Calculations on TcMn2Ga2Al10 in Cm with GGA-PBE yield an a of 5.171 angstrom, a b of 17.32 angstrom, a c lattice constant of 5.108 angstrom and a conventional-cell β of 100.7 deg.